{"formula": "intermetallic Ca3Ni2Sn7", "sg": "Cmmm", "case": "element: Sn", "xc": "r²SCAN+rVV10", "maximum isomer shift difference Δδ between ¹¹⁹Sn sites [mm/s]": 0.56, "ΔEQ(¹¹⁹Sn) [mm/s]": 1.71}
{"formula": "BeSnSb2 (beryllium tin antimonide)", "sg": "I-42d", "case": "element: Sn", "xc": "r²SCAN+rVV10", "maximum isomer shift difference Δδ between ¹¹⁹Sn sites [mm/s]": 0.00, "ΔEQ(¹¹⁹Sn) [mm/s]": 0.08}